GaTeI (Pbca, no. 61) by DFT (r2SCAN) => B_0 11 GPa
CaMnSi (P4/nmm) by r2SCAN+rVV10 => B_0 60 GPa
holmium scandium hafnium boride Ho2ScHfB8 (P6/mmm, no. 191) by DFT (PBEsol) => B_0 202 GPa
Al12Hf35N25 (C2/m) by DFT (r2SCAN) => B_0 201 GPa
hafnium vanadium nitride Hf3V2N6 (R-3m, no. 166) by DFT (PBEsol) => B_0 239 GPa
barium zinc germanide Ba4Zn4Ge19 (R3c, no. 161) by DFT (r2SCAN) => B_0 60 GPa
MgWSiN4 (R3, no. 146) by DFT (r2SCAN) => B_0 147 GPa
Hf-Ni-Cd compound HfNi2Cd3 (Fd-3m, no. 227) by DFT (r2SCAN) => B_0 107 GPa
W35C37 (P-6m2) by DFT (r2SCAN) => B_0 401 GPa
KDyP2O7·2H2O (P2_1/c, no. 14) by DFT (r2SCAN) => B_0 45 GPa
BiPdO2 (P21/m) by DFT (r2SCAN) => B_0 58 GPa
ZnGeO3 (C2/m) by DFT (PBEsol) => B_0 122 GPa
strontium bismuth arsenide Sr3BiAs3 (P2_13, no. 198) by r2SCAN+rVV10 => B_0 39 GPa
SrPtSi (P213) by r2SCAN+rVV10 => B_0 90 GPa
MgAl6As4Se4 (F-43m) by r2SCAN+rVV10 => B_0 61 GPa
Ir-Pt-Sn compound Ir3PtSn4 (P2_1/c, no. 14) by DFT (r2SCAN) => B_0 165 GPa